TlGaO3 (No. 194), against: water by DD-RSH-CAM => theoretical DD-RSH-CAM band gap 2.61 eV
ScHf3Co2 (Fd-3m) by BEEF-vdW => ρ 10.65 g/cm³, ΔE vs. competing phases 48 meV atom⁻¹, density of states at the Fermi level 0.96 per eV per atom
SrNdGaO4 (No. 129) by r²SCAN => E_f -2.9 eV per atom
LiPt2Al (No. 225) by r²SCAN => E_f -1.0 eV per atom
Sc2Co3Si (No. 194), (10-12) face by RPBE (remark: on (10−12), next to Co and Sc, at a higher saddle than the lowest, with the bond at 1.27 Å) => ETS for N2 dissociation in RPBE 0.01 eV
Sr2HfSe4 (Pbam) by r2SCAN+rVV10 => incompressibility 51 GPa
Rh5In3 (No. 65) by r²SCAN => total magnetic moment per atom 0.0 μB/atom
Sn2GeO6 (No. 14) by r²SCAN => theoretical minimum direct band gap 1.99 eV, theoretical energy gap including spin-orbit interaction 1.99 eV
B3C17 (No. 148), (21-31) face by r²SCAN => WF 4.9 eV
(C2H6)(S12) (No. 166) by HSE => theoretical band gap Eg 3.3 eV
PoO2 (Fm-3m) by r2SCAN+rVV10 => total magnetic moment per atom 0.0 μB/atom
Mg22SnTe24 (No. 25), (111) face by r²SCAN => surface formation energy 0.5 J m-2
Ni6Ge2B (No. 189), (30-31) face, spin polarization neglected by r²SCAN => surface formation energy 1.9 J m-2
CsY3Ru8Ge4Si2As2 (No. 123) by r²SCAN => E_f -0.7 eV per atom
NiCr2O4 (P43212) by r2SCAN+U => E_f -2.0 eV per atom; vs experiment: NiCr2O4 (phase not stated): formation enthalpy -342 kcal/mol (298 K)
Zn3InAl5Se12 (No. 5) by r2SCAN+rVV10 => incompressibility 45 GPa